First-principles data

* Ga<sub>7</sub>AlAs<sub>8</sub> (F-43m), Pt-on-Al substitution (Pt<sub>Al</sub>), an ordered alloy: DFT (r2SCAN) (remark: this charge state isn't settled) nearest-neighbour Pt–As distance, charge state +1 2.41 Å, displacement of Pt from the lattice site in charge state +1 0.10 Å